Simulation summary

LiBr·H2O (Cmcm) was studied in DFT (r2SCAN), where its electron effective mass along [010] equals 0.37 mₑ, its effective electron mass in the c direction equals 0.39 mₑ and its electron effective mass along the a axis equals 0.47 mₑ.

AcCr2KO8 (P-3m1) was studied in DFT (r2SCAN), where its electron mass m* in the basal (ab) plane equals 2.8 mₑ and its effective electron mass in the c direction equals 22 mₑ.

CuMgO7V2 (P2/c) was studied in DFT (r2SCAN), where its effective electron mass in the c direction equals 4.9 mₑ and its electron effective mass along [010] equals 28 mₑ.

O6PuSrY (P-31c) was studied in DFT (r2SCAN), where its electron mass m* in the basal (ab) plane equals 16 mₑ and its effective electron mass in the c direction equals 27 mₑ.

Mg2S4Zr (Cmcm) was studied in DFT (r2SCAN), where its electron effective mass along the a axis equals 0.26 mₑ, its effective electron mass in the c direction equals 0.34 mₑ and its electron effective mass along [010] equals 1.0 mₑ.

Li5O4V (P-1) was studied in r2SCAN+U, where its electron effective mass m_e* at 18° from the (001) normal equals 9.2 mₑ and its electron effective mass at 17° from the a axis equals 32 mₑ.

Within r2SCAN+rVV10, Br6CsPuY (P-31c) is found to have an electron mass m* in the basal (ab) plane of 6.7 mₑ and an effective electron mass in the c direction of 19 mₑ.

CuNd3S7Si (P6_3) was studied in DFT (r2SCAN), where its electron mass m* in the basal (ab) plane equals 1.0 mₑ and its effective electron mass in the c direction equals 0.62 mₑ.

Within r2SCAN+rVV10, ScSe3Y (R3c) is found to have an electron mass m* in the basal (ab) plane of 1.5 mₑ and an effective electron mass in the c direction of 2.5 mₑ.

Te4TiY2 (C2/m) was studied in r2SCAN+rVV10, where its m_e* (2° from [001]) equals 0.56 mₑ, its electron effective mass along [010] equals 1.3 mₑ and its conduction-band effective mass 2° off the bc-plane normal equals 2.5 mₑ.

Cs2Mg2S3 (C2/m) was studied in r2SCAN+rVV10, where its electron effective mass at 13° from the a axis equals 0.30 mₑ, its electron effective mass along [010] equals 0.34 mₑ and its electron effective mass m_e* at 13° from the (001) normal equals 0.42 mₑ.

Within r2SCAN+U, FeLi2O6Pu (R3) is found to have an electron mass m* in the basal (ab) plane of 2.8 mₑ and an effective electron mass in the c direction of 2.5 mₑ.

AsBeK (P-6m2) was studied in DFT (r2SCAN), where its electron mass m* in the basal (ab) plane equals 0.46 mₑ and its effective electron mass in the c direction equals 0.71 mₑ.

DySnF7 (P21) was studied in DFT (r2SCAN), where its electron effective mass m_e* at 5° to [10−1] equals 0.74 mₑ, its electron effective mass along [010] equals 0.76 mₑ and its electron effective mass m_e* at 13° to [101] equals 0.88 mₑ.

Within r2SCAN+rVV10, Hg4MgS5 (I-4m2) is found to have an electron mass m* in the basal (ab) plane of 0.073 mₑ and an effective electron mass in the c direction of 0.10 mₑ.

Within r2SCAN+U, CsCrP2O7 (P21/c) is found to have an electron effective mass along [010] of 1.9 mₑ and an electron effective mass along the a axis of 3.6 mₑ.